DFT results

[PBEsol on HSE06 geometries] monoclinic ZrO2 (P21/c), F on O's site next to F on O's site, charge +1, spin 1/2, on the O site with 3 Zr at a mean 2.09 Å and the O site with 3 Zr at a mean 2.09 Å, about C1 symmetry, nucleus: F with 3 Zr at 2.20 to 2.29 Å and 1 O at 2.49 Å, part of the defect, 2.21 Å from the atom with the most spin (remark: in a test radical the isotropic part was over 25% off the all-electron value): ¹⁹F isotropic hyperfine interaction A_iso = -3.56 MHz, ¹⁹F axial hyperfine parameter (A∥ − a_iso)/2 = 7.69 MHz